First-principles data

Compound & System & Functional & Total hafnium spin population [electrons] & Total oxygen spin population [electrons] & Total tantalum spin population [electrons] \\
\hline
baddeleyite-type hafnium dioxide & Ta$_{Hf}$, q = -1, S = 1, approximate C1 symmetry & DD-PBE0 on HSE06 geometries & 0.20 & 0.54 & 1.26 \\